Computed values

Task: estimate the OFR2 result for Pd<sub>5</sub>Sn (C2/m, no. 12) (remark: doubtful: it includes the strain energy of another functional's geometry).
Answer: formation energy -0.3 eV per atom

Task: estimate the MACE-MPA-0 (machine-learned potential) result for InSnPS6 (R3).
Answer: formation energy -0.2 eV per atom

Q: What does PET-MAD-S 1.6 (machine-learned potential) give for Ag<sub>2</sub>CdSiSTe<sub>3</sub> (Cm, no. 8) (Cm ordered phase, 50% dissimilar pairs)?
A: The formation energy is -0.3 eV per atom.

Q: What does SOGGA give for GeSn<sub>4</sub>S<sub>7</sub>Se<sub>3</sub> (P3m1, no. 156) (remark: doubtful: it includes the strain energy of another functional's geometry)?
A: The formation energy is -0.4 eV per atom.

Q: What does AM05 give for WPd<sub>3</sub>Rh<sub>5</sub> (Imm2, no. 44) (remark: doubtful: it includes the strain energy of another functional's geometry)?
A: The formation energy is -0.1 eV per atom.

Q: What does r²SCAN+rVV10 give for Ca<sub>4</sub>NiPd<sub>3</sub>Zn<sub>2</sub> (C2, no. 5)?
A: The formation energy is -0.6 eV per atom.

Q: What does PBEsol give for ScHf<sub>5</sub>N<sub>4</sub> (C2/m, no. 12)?
A: The formation energy is -1.6 eV per atom.

Q: What does LDA give for Co3PtNi2 (P2/m) (remark: doubtful: it includes the strain energy of another functional's geometry)?
A: The formation energy is 0.1 eV per atom.

Q: What does r²SCAN give for Pb4STe3 (R-3m) (R3m order with 12% unlike pairs)?
A: The formation energy is -0.5 eV per atom.

Task: estimate the HSE06 result for IrPt2CoAl4 (Cmmm) (remark: doubtful: it includes the strain energy of another functional's geometry).
Answer: formation energy -0.9 eV per atom

Task: estimate the MACE-MPA-0 (machine-learned potential) result for TiPtS<sub>4</sub> (P-3m1, no. 164) (remark: doubtful: it includes the strain energy of another functional's geometry).
Answer: formation energy -0.8 eV per atom

Task: estimate the r²SCAN-L result for MgIrNiIn (F-43m, no. 216).
Answer: formation energy -0.3 eV per atom

Q: What does HSE06 give for NaZnP (P-6m2)?
A: The formation energy is -0.5 eV per atom.

Task: estimate the LDA result for Ba2AgCuTe2F2 (#115) (remark: doubtful: it includes the strain energy of another functional's geometry).
Answer: formation energy -2.0 eV per atom

Q: What does BEEF-vdW give for SrNiPdSi (P-6m2) (remark: doubtful: it includes the strain energy of another functional's geometry)?
A: The formation energy is -0.5 eV per atom.

Task: estimate the r²SCAN+rVV10 result for LaTiNi (Pnma, no. 62).
Answer: formation energy -0.1 eV per atom